Calculated properties

crystal	space group	case	functional	remark	result
amorphous sp²-bonded BN	-	one Ne atom, at one cell's lowest site, centred 3.02 Å from the nearest atom of the undisturbed glass, closest contact Ne to B 3.03 Å	PBE0-D3(BJ) on r2SCAN+rVV10 geometries	not checked against measurements; the glass is a bond-switching model	dissolution energy (referenced to the free gas, negative if favorable) -0.09 eV
single Ir adatom on suspended graphene containing a H-passivated divacancy, one H on each of its 4 edge atoms	-	-	HSE06+rVV10 on r2SCAN+rVV10 geometries	not checked against measurements; a trap on the path costs more to leave; leaving the opening costs more	penetration barrier through the sheet from the landing site 1.18 eV
Ru	P6$_3$/mmc	Se substituting for Ru at the (10-11) coherent twin boundary	RPBE on r2SCAN geometries	not checked against measurements	ΔE$_{seg}$ (smaller-volume site in the fault plane, negative = segregation favored) -0.789 eV
Ta(NMe2)5 adsorbed on bare AlN(10-10)	-	coverage 0.59 per nm², reacted: split into TaC8H24N4 (on Al and N) and C2H6N (on Al), 1 Ta-N bond opened	HSE06-D3//r2SCAN+rVV10	not checked against measurements; other products may be lower	reactive adsorption energy E$_{ads}$ vs. gas-phase adsorbate (more negative = stronger binding) -5.72 eV
P42/nmc-phase ZrO$_2$ with 6.25% La and 3.12% Ce cation substitution, compensated by vacancies on 1.56% of the O sites	-	stress-free, one quasi-random Zr29La2CeO63 cell	DFT-LDA	the same calculation in r2SCAN+rVV10 missed its lab check	total energy relative to the ferroelectric orthorhombic phase (Pca21) -22.8 meV per formula unit
TiAl3	I4/mmm	Sn migration by the vacancy mechanism, on Al's site, paired with a vacancy of Al	PBEsol on r2SCAN geometries	the same calculation in r2SCAN missed its lab check; an upper bound	E$_a$ for diffusion at constant c$_v$ 0.56 eV
gas-phase dissociation SiCl(OEt)⁺ → SiCl + OEt⁺ (rearranged)	-	-	ωB97M-V//ωB97X-D3(BJ)	not checked against measurements	E$_{diss}$ at 0 K 2.07 eV
tetragonal (P42/nmc) ZrO2 with Al on 3.12% of the cation sites and F on 1.56% of the anion sites	-	stress-free, one quasi-random Zr31AlO63F cell	DFT-LDA	not checked against measurements	direction-averaged optical permittivity 5.50
H⁻ production by DEA to gas-phase CHF$_2$CH$_2$ with CHF$_2$CH as the neutral fragment	-	parent molecule: 2,2-difluoroethyl radical	ωB97M-V//ωB97X-D3(BJ)	not checked against measurements	minimum energy thermochemically required for the reaction at 0 K 3.97 eV
gas-phase dissociative electron attachment e⁻ + RhCp(CO)(PH3) → Rh(CO)(PH3) + Cp⁻	-	-	PBE0-D3(BJ)//ωB97X-D3(BJ)	not checked against measurements	minimum energy thermochemically required for the reaction at 0 K 1.79 eV
OH on the TiN(111) surface passivated by a complete layer of NH where the next N layer would be	-	coverage 1.08 per nm², intact	rev-vdW-DF2	not checked against measurements; an idealized termination; a bond of the surface opens	adsorption energy, defined as E(adsorbate/surface) − E(surface) − E(free adsorbate) -2.91 eV
B13N2	R-3m	-	r2SCAN+rVV10//rev-vdW-DF2	not checked against measurements; has imaginary modes; its phonons are doubtful	harmonic-phonon reaction enthalpy for formation from α-boron and N$_2$ gas (298 K, 1 bar) -0.235 eV atom⁻¹